formula & space group & case & theory & result \\
\hline
Ti$_{3}$In$_{2}$ & - & (10$\bar{1}$1)-oriented slab, about 8 Å thick ({411} on the underlying cubic axes), with Tl for the outermost In & GGA-PBEsol & average nearest-neighbour interatomic distance 2.801 Å; geometric thickness (center to center of the outermost atoms) 6.940 Å; separation between a replacement atom and the closest atom in the rest of the thin film 2.805 Å \\
MgHf2In3 & P4/mmm & (110) surface, 6.6 Å film & r²SCAN & average nearest-neighbour interatomic distance 3.084 Å; film thickness measured between the outermost atomic centers 4.737 Å; minimum atomic pair distance r$_{min}$ 3.012 Å \\